Calculated properties

Meep, on r²SCAN predicts that YZr2N3 (I4/mmm) has a wire grid's extinction ratio at 365 nm of 5.3 dB and a wire grid's transmittance at 365 nm of 76 %.

r²SCAN+U gives monoclinic BiNi2BP2O10 (No. 11) a net magnetic moment of 0.00 μB per atom.

r²SCAN+rVV10 predicts that monoclinic BiIn2GaS6 (No. 11) has a lattice thermal conductivity in its best direction at 300 K by the Boltzmann equation in r2SCAN of 3.58 W/(m K).

r²SCAN gives Nb2CAs MAX phase a phonon-limited resistivity at 300 K along the best direction in r2SCAN, with any correction for spin-orbit coupling of 14.88 μΩ cm.

Boltzmann equation in r²SCAN+U gives CoGa2O4 (Fd-3m) (temperature: 300) a mean width of the phonons, as a share of their frequency, at 300 K by the Boltzmann equation in r2SCAN+U of 1.54 % and a share of the lattice thermal conductivity that is tunnelling between modes at 300 K by the Boltzmann equation in r2SCAN+U of 3.34 %.

r²SCAN+rVV10 predicts that monoclinic Zr2NiAs (No. 11) has a net magnetic moment of 0.00 μB per atom.

r²SCAN predicts that cubic HfOs (210) (No. 221) has a surface energy of 3.10 J/m².

r²SCAN gives tetragonal ScMn2Ga5 (No. 139) a theoretical band gap of 0.00 eV.

Boltzmann transport at a constant relaxation time (r²SCAN's bands fitted to HSE06's, with spin-orbit coupling) gives orthorhombic Sr2Sn (No. 62) (temperature: 900, bands: hse06) a Seebeck coefficient without doping at 900 K of -204 μV/K.

r²SCAN gives cubic La6Ni6P17 (No. 217) a volume of 18.2 Å³ per atom.

r²SCAN+rVV10 predicts that monoclinic Sn2P2S6 (012) (No. 14) has a surface energy of 0.28 J/m².

HSE06 gives cubic Ba2CaTeO6 (No. 225) a theoretical band gap of 5.35 eV.